According to r2SCAN, C14 HfFe2 (space group P63/mmc) has a hafnium 5d occupation number per atom of 3.2, an occupied Hf 5d band center relative to the Fermi level of -2.41 eV, an iron 3d occupation number per atom of 6.7 and an occupied Fe 3d band center relative to the Fermi level of -2.53 eV. According to r2SCAN, Ce3Ag4Ge4 (space group Immm) has a germanium 4s occupation number per atom of 1.4, an occupied Ge 4s band center relative to the Fermi level of -8.49 eV, a germanium 4p occupation number per atom of 3.1 and an occupied Ge 4p band center relative to the Fermi level of -2.36 eV. According to r2SCAN, Rb3BiPa2O9 (space group P-3m1) has a protactinium 6d occupation number per atom of 1.7, a protactinium 6d band centre (filled states only, valence band top at zero) of -2.56 eV, a protactinium 5f occupation number per atom of 1.5, a protactinium 5f band centre (filled states only, valence band top at zero) of -1.52 eV, an oxygen 2p occupation number per atom of 4.8 and an oxygen 2p band centre (filled states only, valence band top at zero) of -1.57 eV. At the r2SCAN level, ScSn2 (space group I4_1/amd) shows a scandium 3d occupation number per atom of 2.0, an occupied Sc 3d band center relative to the Fermi level of -1.64 eV, a tin 5s occupation number per atom of 1.5, an occupied Sn 5s band center relative to the Fermi level of -7.27 eV, a tin 5p occupation number per atom of 2.8 and an occupied Sn 5p band center relative to the Fermi level of -3.02 eV. At the r2SCAN level, ordered LaIn0.25Ga0.75 (space group R-3m) shows a lanthanum 5d occupation number per atom of 2.2, an occupied La 5d band center relative to the Fermi level of -1.86 eV, a lanthanum 4f occupation number per atom of 0.2, an occupied La 4f band center relative to the Fermi level of -0.99 eV, an indium 5s occupation number per atom of 1.2 and an occupied In 5s band center relative to the Fermi level of -5.36 eV. At the r2SCAN level, La3ZnSi3 (space group Imm2) shows a lanthanum 5d occupation number per atom of 2.3, an occupied La 5d band center relative to the Fermi level of -1.89 eV, a lanthanum 4f occupation number per atom of 0.1, an occupied La 4f band center relative to the Fermi level of -1.65 eV, a zinc 3d occupation number per atom of 9.9 and an occupied Zn 3d band center relative to the Fermi level of -7.54 eV. According to r2SCAN+U, BaHgNiF6 (space group P-31c) has a fluorine 2p occupation number per atom of 5.8 and a fluorine 2p band centre (filled states only, valence band top at zero) of -2.57 eV. According to r2SCAN+rVV10, Hg2ReO5 (space group P-1) has a mercury 5d occupation number per atom of 9.8, a mercury 5d band centre (filled states only, valence band top at zero) of -5.25 eV, a rhenium 5d occupation number per atom of 3.9, a rhenium 5d band centre (filled states only, valence band top at zero) of -5.25 eV, an oxygen 2p occupation number per atom of 4.8 and an oxygen 2p band centre (filled states only, valence band top at zero) of -3.09 eV. At the r2SCAN+U level, K(UO2)2(C2O4)2(OH)·2H2O (space group P2_1/m) shows a hydrogen 1s occupation number per atom of 0.3, a hydrogen 1s band centre (filled states only, valence band top at zero) of -6.01 eV, a carbon 2p occupation number per atom of 1.9, a carbon 2p band centre (filled states only, valence band top at zero) of -6.29 eV, an oxygen 2p occupation number per atom of 4.6 and an oxygen 2p band centre (filled states only, valence band top at zero) of -2.85 eV. At the r2SCAN level, Sr2Ag6InGa (space group C2/m) shows a silver 4d occupation number per atom of 9.8, an occupied Ag 4d band center relative to the Fermi level of -5.04 eV, an indium 5s occupation number per atom of 1.5, an occupied In 5s band center relative to the Fermi level of -5.81 eV, an indium 5p occupation number per atom of 3.0 and an occupied In 5p band center relative to the Fermi level of -2.07 eV. According to r2SCAN, Ta2Nb10InSn3 (space group Pmmm) has an indium 5p occupation number per atom of 2.3, an occupied In 5p band center relative to the Fermi level of -2.44 eV, a tin 5s occupation number per atom of 1.2, an occupied Sn 5s band center relative to the Fermi level of -8.40 eV, a tin 5p occupation number per atom of 2.9 and an occupied Sn 5p band center relative to the Fermi level of -3.27 eV. At the r2SCAN level, Hf2Cr3Mn (space group C2/m) shows a hafnium 5d occupation number per atom of 3.1, an occupied Hf 5d band center relative to the Fermi level of -1.83 eV, a chromium 3d occupation number per atom of 5.1, an occupied Cr 3d band center relative to the Fermi level of -1.94 eV, a manganese 3d occupation number per atom of 5.7 and an occupied Mn 3d band center relative to the Fermi level of -2.55 eV. According to r2SCAN+U, Ni5Nb(PO4)6 (space group R3) has a nickel 3d occupation number per atom of 8.1, a nickel 3d band centre (filled states only, valence band top at zero) of -2.58 eV, a niobium 4d occupation number per atom of 2.5, a niobium 4d band centre (filled states only, valence band top at zero) of -5.10 eV, a phosphorus 3p occupation number per atom of 1.0 and a phosphorus 3p band centre (filled states only, valence band top at zero) of -5.24 eV. At the r2SCAN level, Hf3Si (space group Pm-3m) shows a hafnium 5d occupation number per atom of 3.1, an occupied Hf 5d band center relative to the Fermi level of -2.04 eV, a silicon 3p occupation number per atom of 3.1 and an occupied Si 3p band center relative to the Fermi level of -3.40 eV. At the r2SCAN level, HfZrPdCu (space group Amm2) shows a hafnium 5d occupation number per atom of 3.0, an occupied Hf 5d band center relative to the Fermi level of -2.32 eV, a zirconium 4d occupation number per atom of 3.1, an occupied Zr 4d band center relative to the Fermi level of -2.09 eV, a palladium 4d occupation number per atom of 9.1 and an occupied Pd 4d band center relative to the Fermi level of -4.26 eV. According to r2SCAN, Pt2AgIn (space group Cmmm) has a platinum 5d occupation number per atom of 9.1, an occupied Pt 5d band center relative to the Fermi level of -2.96 eV, a silver 4d occupation number per atom of 9.8, an occupied Ag 4d band center relative to the Fermi level of -4.57 eV, an indium 5s occupation number per atom of 1.1 and an occupied In 5s band center relative to the Fermi level of -6.75 eV.